Calculated properties

crystal & symmetry & method & remark & highest zone-center phonon [cm⁻¹] \\
\hline
ordered Mg0.5Cd0.5InCl3 & #146 & PBEsol & without LO-TO splitting & 286 \\
Al2Co & #225 & HSE06 & without LO-TO splitting & 334 \\